First-principles data

At the r²SCAN level, tetragonal Mg2HfO4 (magnesium hafnium oxide) [P4_122] (no spin) shows a cell volume per atom of 11.7 Å³ per atom.

At the the learned potential PET-OMATPES, at its own relaxed structure and not DFT's level, orthorhombic TaVGe (tantalum vanadium germanide) [Pnma] shows a MLIP-relaxed volume of 15.17 Å³ per atom, a formation energy from a machine learning potential at its own optimized geometries of -0.470 eV per atom and an energy relative to competing phases from a machine-learning potential at its own optimized geometries of -40 meV per atom.

At the HSE level, rhombohedral AgPdF3 (silver palladium fluoride) [R-3c] shows a mean AM spin splitting at the HSE06 level of 0.020 eV.

According to r²SCAN+U, FeGaAlRhO6 [P3m1] has a formation energy of -2.00 eV per atom.

At the r²SCAN+U level, triclinic CaO6P2Ti [P1] shows a maximum local magnetic moment of 0.62 Bohr magnetons, a μ_0M_s of 0.00 T and an energy by which FM order is favored over the best competing order of -4 meV per magnetic atom.

At the r²SCAN level, Ba3MnGe4Sb2 [Cmcm] shows a mass per unit volume of 5.64 g/cm3, a decomposition energy ΔEd (compound minus competing phases) of 97 meV per atom, a cohesive energy per atom of 3.63 eV per atom and a density of states at the Fermi energy of 0.40 per eV per atom.

At the PET-MAD, harmonic, on a structure that the potential relaxed and DFT didn't level, monoclinic Y2IrSe5 (yttrium iridium selenide) [Cm] shows a lowest zone-center optical phonon frequency (MLIP, imaginary shown as negative) of 6 cm^-1, a MLIP highest zone-center phonon frequency without the non-analytical correction of 285 cm^-1, a lowest phonon frequency at cell-doubling wavevectors from a machine-learning potential (negative if imaginary) of 3 cm^-1, a largest imaginary phonon frequency from a machine-learning potential (given as negative, 0 if none) of 0 cm^-1, an upper limit of the phonon spectrum predicted by an ML potential of 285 cm^-1 and an average vibrational frequency calculated with a machine-learned force field of 147 cm^-1.

At the r²SCAN level, orthorhombic intermetallic SrTi3Au5 [Imma] shows a net magnetic moment μ of 0.00 μ_B/atom.